Calculated properties

| Compound | Space group | Theory | Enthalpy of formation [eV atom⁻¹] |
|---|---|---|---|
| HfCrN | P4/nmm | OFR2 | -1.3 |
| CuScAl₄O₈ | R3m | r²SCAN+D3(BJ) | -3.0 |
| Na₂TlInBr₄ | P2/m | HSE06 hybrid DFT | -1.3 |
| MoGeO₂ | C2/m | HSE06 hybrid DFT | -1.1 |